Within HSE, the (11-20) rhombohedral ScRbS2 surface (R-3m, No. 166) (7.6 Å film) is found to have an ionization potential of 5.04 eV. Within r²SCAN, the (001) surface of VTaO4 (P21/c) (10.0 Å film) is found to have an ionization potential of 4.87 eV. the (10-11) trigonal GaSiO3 surface (P-31m, No. 162) (10.1 Å film) was studied in MS-B86bl, where its ionization potential equals 6.82 eV. Within HSE, the (010) monoclinic In3P2As surface (Cc, No. 9) (12.6 Å film) is found to have an ionization potential of 5.48 eV. Within BEEF-vdW, an atomically thin sheet of GeAsSe is found to have an ionization potential of 4.95 eV. Within DFT-LDA, the (100) tetragonal AgMgRbTe2 surface (I-4m2, No. 119) (6.7 Å film) is found to have an ionization potential of 3.93 eV. the (11-20) hexagonal HgCaO2 surface (P6_3/mmc, No. 194) (3.6 Å film) was studied in SOGGA, where its ionization potential equals 5.40 eV. A sheet of HfZrSe3Te (C2/m) (3 layers) was studied in r²SCAN+D3(BJ) (remark: doubtful: the cells may differ in a second way, such as a distortion that only some of them made, so their differences needn't come from the stated change), where its ionization potential equals 5.45 eV.